DFT results

When a neutral Ge-on-W antisite in WRu3Ge4 in R3 (32-atom cell, from the pure elements) is calculated with SevenNet-0 (machine-learned potential), the formation energy E_f is 0.66 eV.

We ran PBEsol on a neutral oxygen interstitial defect in Fe2La in Fd-3m, no. 227 (24-atom cell, Fe-rich growth conditions) and found that its formation energy E_f is -2.95 eV.

We ran LDA on a neutral antimony vacancy (site 3 of 4) in Sb8Se3 in C2/m, no. 12 (44-atom cell, Se-rich growth conditions) (remark: doubtful: it includes the strain energy of another functional's geometry) and found that its formation energy E_f is 0.73 eV.

When a neutral selenium-on-silver antisite defect (site 2 of 3) in SnAg5Se6 in C2/m, no. 12 (36-atom cell, μi = μi(pure element)) is calculated with PET-OMAD-S (machine-learned potential), the formation energy E_f is 0.25 eV.

We ran HSE06 on a neutral calcium vacancy (site 3 of 3) in Ca5Sr2Ba5 in C2/m, no. 12 (36-atom cell, μi = μi(pure element)) (remark: doubtful: it includes the strain energy of another functional's geometry) and found that its formation energy E_f is 0.74 eV.

When a neutral silver vacancy (5-fold site) in AlGa4Ag3Ca2 in P-4m2, no. 115 (30-atom cell, μi = μi(pure element)) is calculated with r²SCAN, the formation energy E_f is 0.85 eV.

When a neutral tungsten-on-iron antisite defect in FeWV2 in Fm-3m, no. 225 (32-atom cell, μi = μi(pure element)) is calculated with PBEsol, the formation energy E_f is 0.32 eV.

We ran r²SCAN+D3(BJ) on a neutral fluorine vacancy in rhodium trifluoride in Fd-3m, no. 227 (32-atom cell, F-rich growth conditions) and found that its formation energy E_f is 4.36 eV.

When a neutral iridium vacancy (7-fold site) in Cu2Ir7La3 in C2/m, no. 12 (36-atom cell, μi = μi(pure element)) is calculated with PBEsol, the formation energy E_f is 1.72 eV.

When a neutral P-on-Al antisite (site 1 of 4) in CdAl4P4Se in R3m (40-atom cell, from the pure elements) is calculated with PBEsol, the formation energy E_f is 2.62 eV.

When a neutral hafnium vacancy (7-fold site) in Hf2BN in Cmcm, no. 63 (32-atom cell, μi = μi(pure element)) is calculated with HSE06 (remark: doubtful: it includes the strain energy of another functional's geometry), the formation energy E_f is 4.38 eV.

When a neutral silver-on-indium antisite defect (site 1 of 2) in InAg in P6/mmm, no. 191 (36-atom cell, In-rich growth conditions) is calculated with TM (remark: doubtful: it includes the strain energy of another functional's geometry), the formation energy E_f is 0.51 eV.

When a neutral Sn-on-Pd antisite (next to 3 Sn and 6 Y) in YPdSn in P31m (27-atom cell, from the pure elements) is calculated with r²SCAN+SOC, the formation energy E_f is 1.67 eV.

We ran HSE06 on a neutral B interstitial in Au14ZnIn in P4/mmm (32-atom cell, from the pure elements) (remark: doubtful: it includes the strain energy of another functional's geometry) and found that its formation energy E_f is 2.03 eV.

When a neutral cobalt-on-platinum antisite defect in PtCoFe2B2 in Fmm2, no. 42 (36-atom cell, μi = μi(pure element)) is calculated with HSE06 (remark: doubtful: it includes the strain energy of another functional's geometry), the formation energy E_f is -0.31 eV.

When a neutral phosphorus vacancy (site 3 of 5) in Ba2P7Br in P2_1/m, no. 11 (40-atom cell, μi = μi(pure element)) is calculated with vdW-DF2 (remark: doubtful: it includes the strain energy of another functional's geometry), the formation energy E_f is 1.97 eV.

When a neutral iridium-on-gallium antisite defect in GaIrZr4 in P4/mcc, no. 124 (24-atom cell, μi = μi(pure element)) is calculated with PET-OMAD-S (machine-learned potential), the formation energy E_f is -0.24 eV.

When a neutral O vacancy in Y4In2O in I4/mmm (35-atom cell, from the pure elements) is calculated with r²SCAN+D3(BJ), the formation energy E_f is 6.58 eV.

When a neutral bismuth-on-sulfur antisite defect in BiAuOS in Cmme, no. 67 (32-atom cell, μi = μi(pure element)) is calculated with OFR2 (remark: doubtful: it includes the strain energy of another functional's geometry), the formation energy E_f is 2.41 eV.

We ran PET-OMat-S (machine-learned potential) on a neutral calcium vacancy in Y6CaSe8 in Fm-3m, no. 225 (60-atom cell, μi = μi(pure element)) and found that its formation energy E_f is 2.25 eV.

When a neutral rhodium-on-gallium antisite defect (8-fold site) in Ga2CuRh4Y in P4/mmm, no. 123 (32-atom cell, μi = μi(pure element)) is calculated with PBEsol, the formation energy E_f is 3.53 eV.

We ran r²SCAN+rVV10 on a neutral lithium vacancy in LiF2H in P6_3/mmc, no. 194 (32-atom cell, μi = μi(pure element)) (remark: doubtful: it includes the strain energy of another functional's geometry) and found that its formation energy E_f is 7.99 eV.

We ran HSE06 on a neutral Se vacancy (next to 1 Pt and 2 Sn) in a sheet of TiSn2Pt2Se10 (30-atom cell, from the pure elements) (remark: doubtful: it includes the strain energy of another functional's geometry) and found that its formation energy E_f is 1.95 eV.

We ran HSE06 on a neutral arsenic vacancy in TiHfAsP in P6_3mc, no. 186 (32-atom cell, μi = μi(pure element)) (remark: doubtful: it includes the strain energy of another functional's geometry) and found that its formation energy E_f is 3.77 eV.

When a neutral iridium vacancy (12-fold site) in Ir2Cr in P-62m, no. 189 (27-atom cell, Cr-rich growth conditions) is calculated with PBEsol, the formation energy E_f is 2.19 eV.

When a neutral oxygen vacancy (next to 1 Hf, 1 Ti and 1 Zr) in TiZr2HfO8 in C2/m, no. 12 (36-atom cell, μi = μi(pure element)) is calculated with PBEsol, the formation energy E_f is 6.28 eV.

When a neutral Zn vacancy (9-fold site) in Y3Pt2Zn9 in C2/m (28-atom cell, from the pure elements) is calculated with r²SCAN, the formation energy E_f is 1.10 eV.

When a neutral Se vacancy (site 8 of 8) in Hf2ZrTiSe8 in P3m1 (36-atom cell, from the pure elements) is calculated with optB88-vdW (remark: doubtful: it includes the strain energy of another functional's geometry), the formation energy E_f is 3.15 eV.

We ran r²SCAN+SOC on a neutral hydrogen interstitial defect in dihafnium nitride in Pnnm, no. 58 (24-atom cell, N-rich growth conditions) (remark: doubtful: it includes the strain energy of another functional's geometry) and found that its formation energy E_f is -0.54 eV.

We ran BEEF-vdW on a neutral gold vacancy (site 1 of 5) in ZnAg3Au12 in P4/mmm, no. 123 (32-atom cell, μi = μi(pure element)) (remark: doubtful: it includes the strain energy of another functional's geometry) and found that its formation energy E_f is 0.36 eV.

We ran HSE06 on a neutral magnesium vacancy (site 2 of 3) in ZnMg5 in P4/mmm, no. 123 (54-atom cell, Zn-rich growth conditions) (remark: doubtful: it includes the strain energy of another functional's geometry) and found that its formation energy E_f is 0.86 eV.

When a neutral zinc vacancy in Zn4Cu3Ti in P4/mmm, no. 123 (32-atom cell, μi = μi(pure element)) is calculated with r²SCAN, the formation energy E_f is 1.46 eV.